Computed values

Formula; Space group; System; Theory; Remark; Relaxation volume in charge state 0 [Å^3]
α-quartz silica; P3_221; P-O pair (P_Si–O_i), most favourable atomic arrangement for each defect charge; HSE06; not checked against measurements; 3.5